{"formula": "PdRbCsBr₄", "sg": "Pmmm", "xc": "r²SCAN+rVV10", "quadrupole coupling size (Rb) [MHz]": 5.92, "highest NQR line (Rb) [MHz]": 3.25, "field gradient Vzz (Br) [×10²¹ V/m²]": 37.1, "field gradient's asymmetry (Br)": 0.17, "quadrupole coupling size (Br) [MHz]": 277, "highest NQR line (Br) [MHz]": 139}
{"formula": "CaLi₂P₂O₇", "sg": "R32", "xc": "DFT-r2SCAN", "quadrupole coupling size (Ca) [MHz]": 2.46, "highest NQR line (Ca) [MHz]": 0.527, "field gradient Vzz (P) [×10²¹ V/m²]": 6.52, "field gradient's asymmetry (P)": 0.00}